Simulation summary

hydroxylated (-111) face of monoclinic-phase HfO<sub>2</sub> bearing 2.3 terminal and 2.3 bridging OH groups per square nanometer, O atom (in C3H8AlO2; bonded to C and Al, and to Hf of the surface) of the adsorbed product of the step O-AlMe(OiPr)* + H2O → O-Al(OH)(OiPr)* + CH4 (earlier: AlMe2(OiPr) monomer binds at O-H and loses Me as CH4), coverage 0.76 per nm²
functional: HSE06 ΔSCF on r2SCAN+rVV10 geometries
remark: its lab check passed, but had no case like this; the product may have lower forms
core-level O 1s binding energy (from the vacuum level of the adsorbate-free surface, calibrated to one measured line): 536.76 eV
core-level O 1s binding-energy shift (relative to the substrate's own line): 1.56 eV

(111) face of bare aluminum, ordered monolayer of the amine C18H39N (R-NH2 → RNH2*, R = octadecyl), 4.84 molecules per nm², 1 per cell
functional: rev-vdW-DF2
remark: this kind of calculation missed its lab check; such tilts were far too large
tilt of the tails from the surface normal: 34 degrees

a-GaZnO (Ga:Zn = 2:1), O atom (bonded to 2 Ga and 1 Zn; 3.64 Å from the defect) (the lower in coupling of 2 such) at interstitial H (charge -1; as H on metal; nearest metals Zn at 1.6 Å, Ga at 1.9 Å, Ga at 2.9 Å, Ga at 2.9 Å and Ga at 3.0 Å)
functional: LAK on r2SCAN geometries
remark: such values missed their lab check; a learned potential made the glass; usually not the lowest form at this charge
quadrupole coupling C_Q of ¹⁷O: 3.64 MHz

cyclo[C(CH2CH3)CH2CH2CH2CH] adsorbed on Al-terminated NiAl(100)
functional: optB88-vdW//rev-vdW-DF2
remark: the same calculation in rev-vdW-DF2 missed its lab check on binding energies
harmonic free energy of adsorption at 10 Pa (200 °C): -0.46 eV
harmonic free energy of adsorption at 10 Pa (300 °C): -0.17 eV
harmonic free energy of adsorption at 10 Pa (400 °C): 0.11 eV

platinum dialuminide in Fm-3m, fluorite-type structure, under a constant hydrostatic tension of 2 GPa, in shear on (001) along [110], other stresses relaxed, stress and strain counted from the hydrostatic state
functional: DFT (r2SCAN)
remark: past the first instability in r2SCAN
true shear stress (at 35% shear strain): 13.5 GPa
true shear stress (at 38.5% shear strain): 15.4 GPa
true shear stress (at 42% shear strain): 16.8 GPa
true shear stress (at 43.8% shear strain): 16.8 GPa
true shear stress (at 45.5% shear strain): 16.0 GPa

rhombohedral lanthanum aluminate, Cu at the Al position, net spin 0 μB at charge +2 and 1 μB at charge +1
functional: hybrid DFT (HSE06)
remark: the spin is unsure; a lower electronic state was found; such values missed their lab check
relaxation energy (charge +2, from the geometry of charge +1): 0.71 eV
Huang Rhys factor (charge +2, from the geometry of charge +1): 16
effective phonon energy (charge +2, along the +2/+1 configuration coordinate): 33 meV
relaxation energy (charge +1, from the geometry of charge +2): 0.85 eV
Huang Rhys factor (charge +1, from the geometry of charge +2): 19
effective phonon energy (charge +1, along the +2/+1 configuration coordinate): 36 meV

cassiterite (tin dioxide), N–N defect pair (N<sub>O</sub>–N<sub>O</sub>), charge -1, Cs but nearly C2h symmetry
functional: DFT (r2SCAN)
mean distance from N to 3 Sn neighbours (for the defect's N with the shorter distance to its nearest Sn): 2.045 Å
mean distance from N to 3 Sn neighbours (for the defect's N with the longer distance to its nearest Sn): 2.086 Å
net spin moment: 1 μB

trimolybdenum silicide in Pm-3n, free-standing wire, 0.87 nm across and running along [110],, 28 atoms per repeat, as Mo21Si7, 300 K, current along the wire
functional: RPBE on rescaled r2SCAN geometries
remark: not checked against measurements
ballistic conductance (Fermi level shifted by -0.2 eV): 2.26 G₀
ballistic conductance (Fermi level shifted by -0.1 eV): 2.97 G₀
ballistic conductance (Fermi level shifted by +0.1 eV): 3.36 G₀
ballistic conductance (Fermi level shifted by +0.2 eV): 2.40 G₀

dissociation of SiClI<sub>3</sub>* into SiI<sub>3</sub>* and Cl* on Si-terminated hexagonal MoSi<sub>2</sub>(10-11)
functional: RPBE//rev-vdW-DF2
remark: the surface itself rearranges; the reactant is unbound in this method, so this means little
activation barrier from the adsorbed reactant: 1.06 eV

interstitial O at the asymmetric 35.4° grain boundary (1 -4 1)/(-11 -4 5) (Σ27) in fcc Ir, site ranked 16 of 123 from the most stable by a learned potential, 1.06 solute atoms per nm²
functional: RPBE
remark: not checked against measurements; the solute changed the boundary's structure
segregation energy from its most stable site in bulk Ir (negative if bound): -1.40 eV

bare InAs(110), band of the As-Si stretch of Si bonded to As and three C (one mode per cell) at the reacting site after the step SiMe3(NMe2) → SiMe3* + NMe2*, 1.6 nm² cell
functional: r2SCAN+rVV10
remark: not checked against measurements; the product may have lower forms
infrared intensity (per cell, field normal to the surface): 6.9 km/mol

Al7BN8 in Cm, Pt on Al's site, an ordered alloy, on the 4b site with 4 N neighbours at a mean 1.90 Å
functional: hybrid DFT (HSE06)
zero phonon line (hole capture at charge -1): 2.58 eV
relaxation energy (hole capture at charge -1): 1.11 eV
mean phonon energy (hole capture at charge -1): 50 meV
lower bound on the Huang Rhys factor (hole capture at charge -1): 22.3
classical barrier to nonradiative capture (hole capture at charge -1): 0.48 eV
emission peak if radiative (hole capture at charge -1): 1.47 eV